{"formula": "Al5Sb3Te3", "sg": "Pmm2", "xc": "r2SCAN", "static dielectric constant ε0": 10.4}
{"formula": "V2Si2O7", "sg": "P-1", "xc": "r2SCAN+U, with HSE06's ε∞", "static dielectric constant ε0": 9.4}
{"formula": "Cu2MgSiSe2S2", "sg": "C2", "xc": "r2SCANh", "static dielectric constant ε0": 8.2}
{"formula": "CuAg2AsS4", "sg": "Pmn2_1", "xc": "r2SCAN", "static dielectric constant ε0": 11.8}
{"formula": "La2TiO5", "sg": "Pnma", "xc": "HSE06", "static dielectric constant ε0": 26.1}
{"formula": "CaLi2GeO4", "sg": "I-42m", "xc": "r2SCAN", "static dielectric constant ε0": 9.5}
{"formula": "Al2SbP", "sg": "P-4m2", "xc": "HSEsol", "static dielectric constant ε0": 10.6}
{"formula": "wolframite-type NbScO4", "xc": "r2SCANh", "static dielectric constant ε0": 23.9}
{"formula": "trirutile-type Ta2NiO6", "xc": "r2SCAN+U, with HSE06's ε∞", "static dielectric constant ε0": 29.6, "experimental value": "static permittivity 25 (ceramic, at microwave frequency)"}
{"formula": "α-Mo3Gd2O12", "xc": "r2SCAN+U+rVV10, with HSE06's ε∞", "static dielectric constant ε0": 12.0, "experimental value": "Mo3Gd2O12 (Pba2): static permittivity 9.5 (298 K, clamped, at 1 kHz)"}
{"formula": "PrRbO2", "sg": "R-3m", "xc": "r2SCANh", "static dielectric constant ε0": 16.5}
{"formula": "tetragonal InTlTe2", "xc": "r2SCAN+rVV10", "static dielectric constant ε0": 30.1}
{"formula": "CaV2O6", "sg": "C2/m", "xc": "r2SCAN", "static dielectric constant ε0": 11.3, "experimental value": "static permittivity 10.2 (monoclinic, ceramic, microwave frequency, 95.5% dense)"}
{"formula": "NbO5As", "sg": "P4/n", "xc": "r2SCAN", "static dielectric constant ε0": 13.4}
{"formula": "Al3FeSr2O8", "sg": "P2_1", "xc": "r2SCAN+U, with HSE06's ε∞", "static dielectric constant ε0": 8.9}
{"formula": "SrHfGeO5", "sg": "C2/c", "xc": "r2SCAN", "static dielectric constant ε0": 15.8}